Computed values

* (010) CuNbO3 surface (No. 2), 4.5 Å film: HSE06 (remark: doubtful: it includes the strain energy of another functional's geometry) surface formation energy 0.5 J/m^2
* (110) TiCoNiZn surface (No. 216), 8.1 Å film: HSE06 (remark: doubtful: it includes the strain energy of another functional's geometry) surface formation energy 2.0 J/m^2
* (010) Pb4AsI5 surface (No. 12), 8.9 Å film: LAK (remark: doubtful: it includes the strain energy of another functional's geometry) surface formation energy 0.2 J/m^2
* (101) Nb2Rh surface (No. 140), 10.0 Å film: vdW-DF-C09 (remark: doubtful: it includes the strain energy of another functional's geometry) surface formation energy 2.9 J/m^2
* Ta4Ru5Zn (P4/mmm), (110) surface, 4.5 Å film: PET-OMat-S (machine-learned potential) surface formation energy 2.1 J/m^2
* (001) HfZrCuSi4 surface (No. 63), 3.7 Å film: MACE-MPA-0 (machine-learned potential) surface formation energy 1.5 J/m^2
* (10-10) AcTlSe2 surface (No. 166), 13.0 Å film: HSE06 surface formation energy 0.6 J/m^2
* (110) ThTlTe2Br surface (No. 11), 8.0 Å film: r2SCAN+SOC surface formation energy 0.4 J/m^2